Simulation summary

- LiInS2 (Pna21): r2SCAN static ε_r 7.5
- wurtzite gallium(III) nitride (P6_3mc), biaxial ε_∥ = +2.4%, (11-20) plane: PBEsol static ε_r 11.1 [lab value: unstrained GaN (wurtzite, P63mc): static permittivity 9]
- Zn2SSe (P3m1): PBEsol static ε_r 9.7
- AgHF2 (R-3m), on the lattice of NaHF2: PBE static ε_r 5.7
- cubic aluminium phosphide, +1.5% strain applied along the [001] axis: PBE static ε_r 10.5 [lab value: unstrained AlP (F-43m): static permittivity 9.8 (300 K)]
- wurtzite cuprous iodide (P6_3mc): PBE (remark: doubtful) static ε_r 7.7 [lab value: CuI (phase not stated): static permittivity 6.5 (4 K)]
- Ca2PI (R-3m), +1.2% uniaxial strain along [11-20]: PBE static ε_r 13.2
- Si3CO8 (C2): PBEsol static ε_r 4.8